First-principles data

* perovskite SrHfO3 with 1 W substituting for Hf and 1 Sr vacancy per 8 formula units, lowest arrangement found, stress-free, space group P1, pseudocubic axes a ≤ b ≤ c: DFT (PBEsol) (remark: not checked against measurements; includes local shifts around the defects) mean polar displacement of Hf along a 0.012 Å, mean polar displacement of Hf along b 0.012 Å, mean polar displacement of Hf along c 0.033 Å